Within DFT-r2SCAN, MgRh3Ga2 (P6/mmm) is found to have an electrons per atom (filled shells, Rh 4d) of 8.4, a band centre from the Fermi level (filled shells, Rh 4d) of -2.18 eV, an electrons per atom (filled shells, Ga 4s) of 1.2, a band centre from the Fermi level (filled shells, Ga 4s) of -6.88 eV, an electrons per atom (filled shells, Ga 4p) of 2.2 and a band centre from the Fermi level (filled shells, Ga 4p) of -3.43 eV.
Within r2SCAN+rVV10, C16H18Br2N2NiO2S4 (P-1) is found to have an electrons per atom (filled shells, C 2p) of 2.5, a band centre from the valence band top (filled shells, C 2p) of -6.11 eV, an electrons per atom (filled shells, O 2p) of 3.9, a band centre from the valence band top (filled shells, O 2p) of -5.96 eV, an electrons per atom (filled shells, S 3p) of 4.3 and a band centre from the valence band top (filled shells, S 3p) of -2.89 eV.
Within DFT-r2SCAN, La3Si3Zn (Imm2) is found to have an electrons per atom (filled shells, La 5d) of 2.3, a band centre from the Fermi level (filled shells, La 5d) of -1.89 eV, an electrons per atom (filled shells, La 4f) of 0.1, a band centre from the Fermi level (filled shells, La 4f) of -1.65 eV, an electrons per atom (filled shells, Zn 3d) of 9.9 and a band centre from the Fermi level (filled shells, Zn 3d) of -7.54 eV.
Within DFT-r2SCAN, MgZr3Cu4 (I4/mmm) is found to have an electrons per atom (filled shells, Zr 4d) of 3.4, a band centre from the Fermi level (filled shells, Zr 4d) of -1.95 eV, an electrons per atom (filled shells, Cu 3d) of 9.7 and a band centre from the Fermi level (filled shells, Cu 3d) of -3.30 eV.
Within DFT-r2SCAN, Ta5W4 (I4/mmm) is found to have an electrons per atom (filled shells, Ta 5d) of 4.0, a band centre from the Fermi level (filled shells, Ta 5d) of -2.04 eV, an electrons per atom (filled shells, W 5d) of 5.0 and a band centre from the Fermi level (filled shells, W 5d) of -2.16 eV.
Co8Mg3Zr (P3m1) was studied in DFT-r2SCAN, where its electrons per atom (filled shells, Zr 4d) equals 3.4, its band centre from the Fermi level (filled shells, Zr 4d) equals -2.55 eV, its electrons per atom (filled shells, Co 3d) equals 7.8 and its band centre from the Fermi level (filled shells, Co 3d) equals -2.70 eV.
niobium tin carbide MAX phase was studied in DFT-r2SCAN, where its electrons per atom (filled shells, C 2p) equals 3.2 and its band centre from the Fermi level (filled shells, C 2p) equals -4.73 eV.
Within DFT-r2SCAN, Ga4Pu (Imma) is found to have an electrons per atom (filled shells, Pu 6d) of 2.8, a band centre from the Fermi level (filled shells, Pu 6d) of -3.09 eV, an electrons per atom (filled shells, Pu 5f) of 5.4, a band centre from the Fermi level (filled shells, Pu 5f) of -0.81 eV, an electrons per atom (filled shells, Ga 4s) of 1.0 and a band centre from the Fermi level (filled shells, Ga 4s) of -5.94 eV.
La2RuCu (P21/m) was studied in DFT-r2SCAN, where its electrons per atom (filled shells, Cu 3d) equals 9.7 and its band centre from the Fermi level (filled shells, Cu 3d) equals -3.29 eV.
CuLaSi (P-6m2) was studied in DFT-r2SCAN, where its electrons per atom (filled shells, La 5d) equals 2.1, its band centre from the Fermi level (filled shells, La 5d) equals -2.40 eV, its electrons per atom (filled shells, La 4f) equals 0.2, its band centre from the Fermi level (filled shells, La 4f) equals -1.68 eV, its electrons per atom (filled shells, Cu 3d) equals 9.7 and its band centre from the Fermi level (filled shells, Cu 3d) equals -3.41 eV.
FeNiO8P2 (P2_1/m) was studied in r2SCAN+U, where its electrons per atom (filled shells, Ni 3d) equals 8.0, its band centre from the valence band top (filled shells, Ni 3d) equals -3.24 eV, its electrons per atom (filled shells, Fe 3d) equals 5.6, its band centre from the valence band top (filled shells, Fe 3d) equals -5.79 eV, its electrons per atom (filled shells, P 3p) equals 1.0 and its band centre from the valence band top (filled shells, P 3p) equals -5.19 eV.
Within DFT-r2SCAN, Au3Mg5Sr (Cmcm) is found to have an electrons per atom (filled shells, Au 5d) of 9.8 and a band centre from the Fermi level (filled shells, Au 5d) of -5.01 eV.